DFT results

Compound, Space group, Functional, Result
orthorhombic BCsK2Se3, "Pmmn, no. 59", r2SCAN+rVV10 shifted to the HSE06 gap, refractive index at 589 nm (along a) 2.04; refractive index at 589 nm (along b) 1.79; refractive index at 589 nm (along c) 2.08
C20H20N2O6, P-1, r2SCAN+rVV10 shifted to the HSE06 gap, refractive index at 589 nm (nearly perpendicular to the bc plane) 1.59; refractive index at 589 nm (at 26° from c) 1.88; refractive index at 589 nm (at 33° from b) 2.15
TlGeICl2, Cm, r2SCAN+rVV10 shifted to the HSE06 gap, refractive index at 589 nm (along a) 2.45; refractive index at 589 nm (along b) 2.48; refractive index at 589 nm (perpendicular to the ab plane) 3.44
triclinic O12Pb4TiZr3, "P1, no. 1", r2SCAN shifted to the HSE06 gap, refractive index at 589 nm (nearly perpendicular to the ac plane) 2.38; refractive index at 589 nm (at 3° from c) 2.44; refractive index at 589 nm (at 6° from a) 2.44
orthorhombic AsCaNa, "Pnma, no. 62", r2SCAN shifted to the HSE06 gap, refractive index at 589 nm (along a) 3.37; refractive index at 589 nm (along b) 3.46; refractive index at 589 nm (along c) 3.52
VSbO5, C2/c, r2SCAN shifted to the HSE06 gap, refractive index at 589 nm (at 27° from c) 1.97; refractive index at 589 nm (at 51° from a) 2.04; refractive index at 589 nm (along b) 2.07
K2Cu2USe4, C2/m, r2SCAN+rVV10 shifted to the HSE06 gap, refractive index at 589 nm (nearly perpendicular to the ab plane) 2.49; refractive index at 589 nm (at 3° from a) 3.07; refractive index at 589 nm (along b) 3.30
triclinic C10H5F4MnO2, "P-1, no. 2", r2SCAN+rVV10 shifted to the HSE06 gap, refractive index at 589 nm (perpendicular to the ac plane) 1.76; refractive index at 589 nm (at 34° from a) 1.82; refractive index at 589 nm (at 33° from c) 1.87
tetragonal Cl5Sn2Tl, "I4/mcm, no. 140", r2SCAN+rVV10 shifted to the HSE06 gap, refractive index at 589 nm (across c) 2.34; refractive index at 589 nm (along c) 2.24
ZnFeF5, P-1, r2SCAN+U shifted to the HSE06 gap, refractive index at 589 nm (at 53° from c) 1.53; refractive index at 589 nm (at 49° from a) 1.58; refractive index at 589 nm (at 43° from a) 1.59
Li2Sc2USe6, C2/m, r2SCAN shifted to the HSE06 gap, refractive index at 589 nm (perpendicular to the ab plane) 2.48; refractive index at 589 nm (along a) 2.77; refractive index at 589 nm (along b) 2.79
triclinic C14H17NO6S, "P-1, no. 2", r2SCAN+rVV10 shifted to the HSE06 gap, refractive index at 589 nm (at 35° from a) 1.55; refractive index at 589 nm (at 28° from b) 1.76; refractive index at 589 nm (at 27° from c) 2.08
trigonal Bi2S6Sr5Te2, "P-3m1, no. 164", r2SCAN shifted to the HSE06 gap + SOC, refractive index at 589 nm (across c) 3.25; refractive index at 589 nm (along c) 3.27
Rb2Zn(N3)4, Pca21, r2SCAN shifted to the HSE06 gap, refractive index at 589 nm (along a) 1.60; refractive index at 589 nm (along b) 2.04; refractive index at 589 nm (along c) 1.76
monoclinic Cl6PaPb, "C2/m, no. 12", r2SCAN+rVV10 shifted to the HSE06 gap, refractive index at 589 nm (along b) 1.79; refractive index at 589 nm (at 23° from c) 1.85; refractive index at 589 nm (at 38° from a) 1.88
BiGa2RuO8, Cmmm, r2SCAN shifted to the HSE06 gap, refractive index at 589 nm (along a) 3.56; refractive index at 589 nm (along b) 2.81; refractive index at 589 nm (along c) 3.29
Sr2ZnBiP, P21/m, r2SCAN shifted to the HSE06 gap + SOC, refractive index at 589 nm (along b) 3.44; refractive index at 589 nm (at 33° from c) 3.38; refractive index at 589 nm (at 17° from a) 3.94
monoclinic Al7Bi4FeO18, "P2, no. 3", r2SCAN+U shifted to the HSE06 gap, refractive index at 589 nm (along b) 2.00; refractive index at 589 nm (at 22° from c) 2.02; refractive index at 589 nm (at 22° from a) 2.02
triclinic P2PdSi3, "P1, no. 1", r2SCAN shifted to the HSE06 gap, refractive index at 589 nm (at 33° from c) 4.46; refractive index at 589 nm (at 24° from a) 4.83; refractive index at 589 nm (at 27° from b) 5.26
monoclinic As2P6Sr5, "C2/m, no. 12", r2SCAN+rVV10 shifted to the HSE06 gap, refractive index at 589 nm (at 43° from c) 3.57; refractive index at 589 nm (along b) 3.59; refractive index at 589 nm (at 26° from a) 3.73
monoclinic Co2F8PbZn, "P2/m, no. 10", r2SCAN+U shifted to the HSE06 gap, refractive index at 589 nm (nearly perpendicular to the bc plane) 1.62; refractive index at 589 nm (at 3° from c) 1.63; refractive index at 589 nm (along b) 1.66
delafossite AlCuO2, "R-3m, no. 166", r2SCAN shifted to the HSE06 gap, refractive index at 589 nm (across c) 2.36; refractive index at 589 nm (along c) 1.99
hexagonal BaSb, "P-62m, no. 189", r2SCAN+rVV10 shifted to the HSE06 gap, refractive index at 589 nm (across c) 2.89; refractive index at 589 nm (along c) 5.34
tetragonal AcNaPb2S4, "I4/mmm, no. 139", r2SCAN shifted to the HSE06 gap + SOC, refractive index at 589 nm (across c) 3.50; refractive index at 589 nm (along c) 3.60
tetragonal CdF6InLi, "P42nm, no. 102", r2SCAN shifted to the HSE06 gap, refractive index at 589 nm (across c) 1.48; refractive index at 589 nm (along c) 1.51
CsAg2(SeO3)2, P-1, r2SCAN shifted to the HSE06 gap, refractive index at 589 nm (at 48° from a) 1.51; refractive index at 589 nm (at 24° from b) 1.89; refractive index at 589 nm (at 43° from a) 2.10
monoclinic BaCl5Y, "C2/c, no. 15", r2SCAN+rVV10 shifted to the HSE06 gap, refractive index at 589 nm (at 34° from c) 1.75; refractive index at 589 nm (along b) 1.78; refractive index at 589 nm (at 55° from a) 1.80
monoclinic Cl6CsIMn, "C2, no. 5", r2SCAN+U+rVV10 shifted to the HSE06 gap, refractive index at 589 nm (at 31° from c) 1.73; refractive index at 589 nm (along b) 2.39; refractive index at 589 nm (at 45° from a) 2.47
Cs2RuBr6, I4/mmm, r2SCAN+rVV10 shifted to the HSE06 gap, refractive index at 589 nm (across c) 2.22; refractive index at 589 nm (along c) 2.39
trigonal Ac2F2STe, "P-3m1, no. 164", r2SCAN shifted to the HSE06 gap, refractive index at 589 nm (across c) 2.43; refractive index at 589 nm (along c) 2.50
triclinic C10H9ClN2O6, "P-1, no. 2", r2SCAN+rVV10 shifted to the HSE06 gap, refractive index at 589 nm (at 38° from a) 1.63; refractive index at 589 nm (at 56° from b) 1.83; refractive index at 589 nm (at 39° from b) 1.91
Bi4In2S9, P-3c1, r2SCAN shifted to the HSE06 gap + SOC, refractive index at 589 nm (across c) 4.43; refractive index at 589 nm (along c) 4.26